DFT results

| compound | method | remark | E_f [eV/atom] | observed |
|---|---|---|---|---|
| WC-type TaC | DFT (PBE) | doubtful: it includes the strain energy of another functional's geometry | -0.24 | TaC (Fm-3m): formation enthalpy = -0.759 eV/atom (298 K) |